When a (0001) slab of hexagonal KAg2 (P6_3/mmc, #194) is calculated with r²SCAN, the surface energy is 0.37 J/m².
We ran r²SCAN on LuOF (Fddd) and found that its calculated least direct gap is 4.90 eV.